DFT results

compound & case & functional & remark & average Na–N bond length over 4 bonds to the defect Na [Å] \\
\hline
wurtzite GaN & Na at the Ga position (NaGa), charge state +1, C_3v symmetry & HSE06 at r2SCAN's lattice & the ground state's spin is unsure & 2.230 \\